Calculated properties

Calculations on gaseous MoMeCl5 (name: pentachloro(methyl)molybdenum) with G0W0@ωB97X-D3(BJ)//ωB97X-D3(BJ) (remark: not checked against measurements) yield a binding energy of occupied level 13 (counted from the highest, with levels of like energy grouped) of 15.8 eV, a binding energy of occupied level 14 (counted from the highest, with levels of like energy grouped) of 23.1 eV, a binding energy of occupied level 15 (counted from the highest, with levels of like energy grouped) of 24.1 eV, a binding energy of occupied level 16 (counted from the highest, with levels of like energy grouped) of 25.1 eV and a binding energy of occupied level 17 (counted from the highest, with levels of like energy grouped) of 25.7 eV.